crystal, case, method, remark, result
F-43m phase of GaAs with C-for-As substitution at 6.25% of the As positions (doping level 1.4×10²¹ cm⁻³), "neutral dopants on a regular lattice, r2SCAN cell of the dopant-free crystal, SOC off", r²SCAN, not checked against measurements, "root-mean-square matrix element for hole scattering by dopants, multiplied by the cell volume, at wavevector transfer 0.78 Å⁻¹ and 0.29 eV from the band edge 46 eV Å³"
F-43m InAs containing 6.6×10²⁰ cm⁻³ of Mg_In defects (3.7% of In sites), "periodically repeated neutral impurity, at the pure host's r2SCAN+rVV10 lattice constants, SOC not included", TASK on r2SCAN geometries, not checked against measurements, "root-mean-square matrix element for hole scattering by dopants, multiplied by the cell volume, at wavevector transfer 0.60 Å⁻¹ and 0.28 eV from the band edge 6 eV Å³"
"hexagonal SiC (4H, P6₃mc) with 1.3×10²¹ B atoms/cm³ occupying 2.78% of the Si positions", "periodically repeated neutral dopants, h site coordinated by 4 C, r2SCAN lattice constants of the pristine host, site symmetry 3m, no SOC", TASK on r2SCAN geometries, "not checked against measurements; another form is close in energy, and other methods may prefer it", "root-mean-square matrix element for hole scattering by dopants, multiplied by the cell volume, at wavevector transfer 0.79 Å⁻¹ and 0.27 eV from the band edge 59 eV Å³"
hexagonal 2H-WSe₂ (P63/mmc) with W sites 2% occupied by Nb (3.2×10²⁰ dopants/cm³), "layered crystal in bulk form, neutral dopant superlattice, r2SCAN+rVV10 cell parameters of the undoped host, SOC excluded", TASK on r2SCAN+rVV10 geometries, not checked against measurements, "root-mean-square matrix element for hole scattering by dopants, multiplied by the cell volume, at wavevector transfer 1.16 Å⁻¹ and 0.22 eV from the band edge 19 eV Å³"
F-43m SiGe containing 3.7×10²⁰ cm⁻³ of Ga_Si defects (1.56% of Si sites), "ordered alloy supercell, periodic charge-neutral doping, pristine r2SCAN lattice constants, SOC not included", r²SCAN, not checked against measurements, "root-mean-square matrix element for hole scattering by dopants, multiplied by the cell volume, at wavevector transfer 0.49 Å⁻¹ and 0.26 eV from the band edge 54 eV Å³"
B-substituted 3C-SiC (F-43m) at a doping level of 3.0×10²¹ atoms/cm³ (6.25% of C lattice positions), "neutral dopants on a regular lattice, r2SCAN cell of the dopant-free crystal, SOC off", r²SCAN, not checked against measurements, "root-mean-square matrix element for hole scattering by dopants, multiplied by the cell volume, at wavevector transfer 1.02 Å⁻¹ and 0.17 eV from the band edge 100 eV Å³"
GaAs (F-43m) with Zn on 3.12% of the Ga sites (6.9×10²⁰ cm⁻³), "periodic array of neutral dopants, at the undoped r2SCAN lattice, no spin-orbit coupling", TASK on r2SCAN geometries, not checked against measurements, "root-mean-square matrix element for hole scattering by dopants, multiplied by the cell volume, at wavevector transfer 0.55 Å⁻¹ and 0.27 eV from the band edge 47 eV Å³"
Si₃Ge (P-4m2) with a substitutional Al concentration of 7.5×10²⁰/cm³ (2.08% of Si lattice sites), "ordered alloy, periodic array of neutral dopants, site beside 2 Si and 2 Ge, at the undoped r2SCAN lattice, site symmetry mm2, no spin-orbit coupling", LAK on r2SCAN geometries, "not checked against measurements; another form is close in energy, and other methods may prefer it", "root-mean-square matrix element for hole scattering by dopants, multiplied by the cell volume, at wavevector transfer 0.57 Å⁻¹ and 0.32 eV from the band edge 88 eV Å³"
F-43m InP containing 7.3×10²⁰ cm⁻³ of C_P defects (3.7% of P sites), "periodically repeated neutral impurity, at the pure host's r2SCAN+rVV10 lattice constants, SOC not included", LAK on r2SCAN geometries, not checked against measurements, "root-mean-square matrix element for hole scattering by dopants, multiplied by the cell volume, at wavevector transfer 0.62 Å⁻¹ and 0.28 eV from the band edge 7 eV Å³"
indium-doped 3C-SiC (F-43m) with [In_C] = 7.6×10²⁰ cm⁻³ (1.56% of that sublattice), "neutral dopants on a regular lattice, r2SCAN cell of the dopant-free crystal, SOC off", LAK on r2SCAN geometries, not checked against measurements, "root-mean-square matrix element for hole scattering by dopants, multiplied by the cell volume, at wavevector transfer 0.62 Å⁻¹ and 0.14 eV from the band edge 24 eV Å³"
F-43m phase of InAs with Cd-for-In substitution at 6.25% of the In positions (doping level 1.1×10²¹ cm⁻³), "periodically repeated neutral impurity, at the pure host's r2SCAN+rVV10 lattice constants, SOC not included", LAK on r2SCAN geometries, not checked against measurements, "root-mean-square matrix element for hole scattering by dopants, multiplied by the cell volume, at wavevector transfer 0.73 Å⁻¹ and 0.26 eV from the band edge 72 eV Å³"
gallium-doped 3C-SiC (F-43m) with [Ga_Si] = 4.5×10²⁰ cm⁻³ (0.926% of that sublattice), "neutral dopants on a regular lattice, r2SCAN cell of the dopant-free crystal, SOC off", LAK on r2SCAN geometries, not checked against measurements, "root-mean-square matrix element for hole scattering by dopants, multiplied by the cell volume, at wavevector transfer 0.48 Å⁻¹ and 0.05 eV from the band edge 77 eV Å³"
germanium (space group Fd-3m) with a substitutional aluminum concentration of 1.4×10²¹ atoms/cm³ (3.12 at.%), "periodic charge-neutral doping, pristine r2SCAN lattice constants, SOC not included, using the L-valley conduction band edge", HSE06 on r2SCAN geometries, not checked against measurements, "root-mean-square matrix element for hole scattering by dopants, multiplied by the cell volume, at wavevector transfer 0.78 Å⁻¹ and 0.40 eV from the band edge 67 eV Å³"
hexagonal 2H-MoSe₂ (P63/mmc) with Mo sites 2% occupied by V (3.2×10²⁰ dopants/cm³), "layered crystal in bulk form, neutral dopant superlattice, r2SCAN+rVV10 cell parameters of the undoped host, SOC excluded", LAK on r2SCAN+rVV10 geometries, not checked against measurements, "root-mean-square matrix element for hole scattering by dopants, multiplied by the cell volume, at wavevector transfer 0.44 Å⁻¹ and 0.25 eV from the band edge 140 eV Å³"
hexagonal 2H-WS₂ (P63/mmc) with W sites 3.12% occupied by Ta (5.7×10²⁰ dopants/cm³), "layered crystal in bulk form, neutral dopant superlattice, r2SCAN+rVV10 cell parameters of the undoped host, SOC excluded", r2SCAN on r2SCAN+rVV10 geometries, not checked against measurements, "root-mean-square matrix element for hole scattering by dopants, multiplied by the cell volume, at wavevector transfer 0.57 Å⁻¹ and 0.52 eV from the band edge 94 eV Å³"
Si3Ge (P-4m2) with Ga on 12.5% of the Ge sites (1.5×10²¹ cm⁻³), "ordered alloy, periodic array of neutral dopants, at the undoped r2SCAN lattice, no spin-orbit coupling", TASK on r2SCAN geometries, not checked against measurements, "root-mean-square matrix element for hole scattering by dopants, multiplied by the cell volume, at wavevector transfer 0.81 Å⁻¹ and 0.34 eV from the band edge 97 eV Å³"
SiGe (F-43m) with In on 3.12% of the Si sites (7.3×10²⁰ cm⁻³), "ordered alloy, periodic array of neutral dopants, at the undoped r2SCAN lattice, no spin-orbit coupling", HSE06 on r2SCAN geometries, not checked against measurements, "root-mean-square matrix element for hole scattering by dopants, multiplied by the cell volume, at wavevector transfer 0.57 Å⁻¹ and 0.34 eV from the band edge 120 eV Å³"
Si₃Ge (P-4m2) with a substitutional Al concentration of 2.5×10²⁰/cm³ (0.694% of Si lattice sites), "ordered alloy, periodic array of neutral dopants, site beside 2 Si and 2 Ge, at the undoped r2SCAN lattice, site symmetry mm2, no spin-orbit coupling", r²SCAN, "not checked against measurements; another form is close in energy, and other methods may prefer it", "root-mean-square matrix element for hole scattering by dopants, multiplied by the cell volume, at wavevector transfer 0.40 Å⁻¹ and 0.08 eV from the band edge 200 eV Å³"
Ge (Fd-3m) with Ga on 3.12% of the Ge sites (1.4×10²¹ cm⁻³), "periodic array of neutral dopants, at the undoped r2SCAN lattice, no spin-orbit coupling, conduction band edge taken at L", HSE06 on r2SCAN geometries, not checked against measurements, "root-mean-square matrix element for hole scattering by dopants, multiplied by the cell volume, at wavevector transfer 0.78 Å⁻¹ and 0.40 eV from the band edge 73 eV Å³"
"GaN:Zn (P6_3mc, N_Zn = 6.1×10²⁰ cm⁻³, substitutional on 1.39% of the Ga sublattice)", "neutral dopants on a regular lattice, r2SCAN cell of the dopant-free crystal, SOC off", TASK on r2SCAN geometries, not checked against measurements, "root-mean-square matrix element for hole scattering by dopants, multiplied by the cell volume, at wavevector transfer 0.40 Å⁻¹ and 0.08 eV from the band edge 76 eV Å³"
F-43m phase of GaAs with Be-for-Ga substitution at 6.25% of the Ga positions (doping level 1.4×10²¹ cm⁻³), "neutral dopants on a regular lattice, r2SCAN cell of the dopant-free crystal, SOC off", r²SCAN, not checked against measurements, "root-mean-square matrix element for hole scattering by dopants, multiplied by the cell volume, at wavevector transfer 0.78 Å⁻¹ and 0.29 eV from the band edge 13 eV Å³"
F-43m phase of InP with C-for-P substitution at 6.25% of the P positions (doping level 1.2×10²¹ cm⁻³), "periodically repeated neutral impurity, at the pure host's r2SCAN+rVV10 lattice constants, SOC not included", LAK on r2SCAN geometries, not checked against measurements, "root-mean-square matrix element for hole scattering by dopants, multiplied by the cell volume, at wavevector transfer 0.76 Å⁻¹ and 0.25 eV from the band edge 19 eV Å³"
2H-WS2 (P63/mmc) with Nb on 4.17% of the W sites (7.7×10²⁰ cm⁻³), "bulk layered crystal, periodic array of neutral dopants, at the undoped r2SCAN+rVV10 lattice, no spin-orbit coupling", HSE06 on r2SCAN+rVV10 geometries, not checked against measurements, "root-mean-square matrix element for hole scattering by dopants, multiplied by the cell volume, at wavevector transfer 0.66 Å⁻¹ and 0.67 eV from the band edge 89 eV Å³"
Si3Ge (P-4m2) with Ga on 2.08% of the Si sites (7.5×10²⁰ cm⁻³), "ordered alloy, periodic array of neutral dopants, site beside 2 Si and 2 Ge, at the undoped r2SCAN lattice, site symmetry mm2, no spin-orbit coupling", LAK on r2SCAN geometries, "not checked against measurements; another form is close in energy, and other methods may prefer it", "root-mean-square matrix element for hole scattering by dopants, multiplied by the cell volume, at wavevector transfer 0.57 Å⁻¹ and 0.32 eV from the band edge 90 eV Å³"
3C-SiC (F-43m) with Al on 0.926% of the C sites (4.5×10²⁰ cm⁻³), "periodic array of neutral dopants, at the undoped r2SCAN lattice, no spin-orbit coupling", r²SCAN, not checked against measurements, "root-mean-square matrix element for hole scattering by dopants, multiplied by the cell volume, at wavevector transfer 0.48 Å⁻¹ and 0.05 eV from the band edge 82 eV Å³"
F-43m SiGe containing 2.2×10²⁰ cm⁻³ of Al_Ge defects (0.926% of Ge sites), "ordered alloy supercell, periodic charge-neutral doping, pristine r2SCAN lattice constants, SOC not included", TASK on r2SCAN geometries, not checked against measurements, "root-mean-square matrix element for hole scattering by dopants, multiplied by the cell volume, at wavevector transfer 0.38 Å⁻¹ and 0.14 eV from the band edge 95 eV Å³"
F-43m phase of InP with Cd-for-In substitution at 6.25% of the In positions (doping level 1.2×10²¹ cm⁻³), "periodically repeated neutral impurity, at the pure host's r2SCAN+rVV10 lattice constants, SOC not included", LAK on r2SCAN geometries, not checked against measurements, "root-mean-square matrix element for hole scattering by dopants, multiplied by the cell volume, at wavevector transfer 0.76 Å⁻¹ and 0.25 eV from the band edge 74 eV Å³"